When Ca<sub>3</sub>Y<sub>3</sub>Bi<sub>2</sub>Se<sub>4</sub> (space group P-3m1) is calculated with rev-vdW-DF2, the ΔE<sub>f</sub> is -1.67 eV per atom.
We ran r2SCAN on MgO (space group Fm-3m) and found that its ΔE<sub>f</sub> is -3.00 eV per atom. When it is measured, the formation enthalpy is -601.7 kJ/mol (NaCl type, 298 K).
We ran r2SCAN on ScZrZnGa<sub>3</sub>Al<sub>10</sub> (space group P4mm) and found that its ΔE<sub>f</sub> is -0.23 eV per atom.
When BaPb<sub>2</sub>Co<sub>3</sub>Ge<sub>3</sub>O<sub>12</sub> (space group P6<sub>3</sub>) is calculated with r²SCAN+U, the ΔE<sub>f</sub> is -1.78 eV per atom.